Q: What does PBEsol + Boltzmann transport with a constant mean free path give for Nb₄B₃C₂ [Cmcm, orthorhombic] (r2SCAN-optimized geometry with lattice parameters c < a < b) (remark: the same calculation in r2SCAN missed its lab check; so anisotropic that a polycrystal's value can lie far from the mean)?
A: The apparent carrier density 1/(e·abs(⟨RH⟩)) at 295 K is 1.30 ×10²² cm⁻³ and the Hall mobility at 295 K normalized to a 1 nm mean free path is 2.26 cm²/Vs.

Task: estimate the r2SCAN+rVV10 result for 1-hexene adsorbed on amorphous SiO₂ surface bearing 4.1 OH groups per nm² (1.45 nm² supercell) (remark: not checked against measurements; one patch of a glass that a learned potential made; the slab has a lower form).
Answer: energy change on adsorption of the intact molecule (negative if bound) -0.80 eV

Q: What does PBE0-D3(BJ)/SMD//B3LYP-D4 give for the aqueous cleavage of the In-O bond of [In(OH)3-OSi(OH)3]⁻ (a cluster model of a silicate of In) by H2O2 (keeping its O-O bond) (microsolvated by 3 extra waters, 1 mol/L etchant, metal binds the entering ligand first) (remark: this method missed its lab check; includes the metal's uptake of water; the metal may hold too few waters; forms with a further bridge, which can be much lower, were left out)?
A: The ΔGPC relative to isolated reactants (T = 25 °C) is 3.7 kJ mol⁻¹.

Task: estimate the HSE06 on r2SCAN geometries result for an In atom (bonded to 5 O; to 6 O without the defect; 2.53 Å from the defect) at an O vacancy holding one H (charge +1; as H on metal; the missing O was bonded to 2 In and 2 Zn; nearest metals In at 2.1 Å, Zn at 2.2 Å, In at 2.5 Å, Zn at 2.7 Å and Zn at 2.7 Å) in amorphous InZnO_x (In/Zn = 1/3) (remark: such values missed their lab check, which had only other elements; a learned potential made the glass).
Answer: ¹¹⁵In quadrupolar coupling constant C_Q 146 MHz

Task: estimate the DFT-r2SCAN result for H interstitial in amorphous In-Ga-O (In:Ga = 1:1) (EF at CBM, ½H₂ as reference state, 180-atom structure no. 6) (remark: a learned potential made the glass; not checked against measurements; includes a lasting rearrangement of the glass).
Answer: ΔEf of OH adjacent to two trapped electrons at its lowest-energy site (q = -1) 0.59 eV

Task: estimate the binary-encounter-Bethe (BEB) theory on Hartree-Fock orbitals with an ωB97M-V threshold result for gaseous SiClBr (name: bromochlorosilylene) (remark: not checked against measurements).
Answer: electron-impact TICS at 70 eV 10.2 Å², electron-impact TICS at 100 eV 9.55 Å², electron-impact TICS at 200 eV 7.13 Å², electron-impact TICS at 500 eV 3.98 Å² and electron-impact TICS at 1000 eV 2.36 Å²

Task: estimate the DFT-PBEsol result for gallium- and lanthanum-codoped wurtzite AlN, with 16.7% and 16.7% of cation sites occupied, respectively (cell and ions relaxed to zero stress, single Al₃₂Ga₈La₈N₄₈ SQS cell) (remark: not checked against measurements).
Answer: a lattice parameter 3.260 Å and lattice constant c 5.212 Å

Task: estimate the LAK on r2SCAN geometries result for an In atom (bonded to 5 O; to 6 O without the defect; 2.53 Å from the defect) at an O vacancy (charge 0; the missing O was bonded to 3 In and 1 Ga; nearest metals In at 1.6 Å, In at 2.2 Å, In at 2.5 Å, Ga at 2.6 Å and Zn at 3.4 Å) in amorphous InGaZnO4 of low density (4.75 g/cm³) (remark: such values missed their lab check, which had only other elements; a learned potential made the glass).
Answer: ¹¹⁵In quadrupolar coupling constant C_Q 160 MHz

Q: What does ωB97X-D3(BJ) give for the gas-phase oxidative addition Pt(CH3)2(cod) + SiH2Cl2 → PtH(SiHCl2)(CH3)2(cod) (cod: 1,5-cyclooctadiene)?
A: The net charge on the Pt atom in reactant 1 by Hirshfeld partitioning is 0.36 e, the second reactant's reacting Si–H bond length is 1.47 Å, the MBO(Si–H) for the reacting bond in the second reactant is 0.94 and the charge on the silicon centre in the second reactant by Hirshfeld partitioning is 0.35 e.

Task: estimate the DFT-r2SCAN result for an O atom (bonded to 2 Ga and 1 Zn; 2.74 Å from the defect) at interstitial H (charge -1; as H on metal; nearest metals In at 1.8 Å, Zn at 2.0 Å, In at 2.8 Å, Ga at 2.9 Å and Zn at 3.2 Å) in non-crystalline In–Ga–Zn oxide with [In]:[Ga]:[Zn] = 1:3:2 (remark: such values missed their lab check; a learned potential made the glass; usually not the lowest form at this charge).
Answer: NQCC C_Q for ¹⁷O -5.04 MHz and η (EFG) 0.73

Q: What does harmonic transition-state theory on optB88-vdW//rev-vdW-DF2 give for the reaction CF3C(O)2CHC(CF3)O* → hfac* + O* on Cu(111) (hfac: hexafluoroacetylacetonate) (remark: the same calculation in rev-vdW-DF2 missed its lab check on barriers)?
A: The log10 k_fwd (s⁻¹) at 200 °C is 10.0, the log10 k_fwd (s⁻¹) at 300 °C is 10.6, the log10 k_fwd (s⁻¹) at 400 °C is 11.1 and the common logarithm of the rate constant of the back reaction in s⁻¹ per site, at 300 °C and unit coverages is 9.9.

Q: What does DD-RSH-CAM give for interstitial Ar in cubic Y2O3 [Ia-3] (remark: the carriers may be the host's own; a lower state may be missing; the guest may have taken a host atom's site; the host's gap may be too wide; this method missed its lab check)?
A: The E(+2/0) - E_VBM is 2.14 eV and the E_CBM - E(+2/0) is 4.94 eV.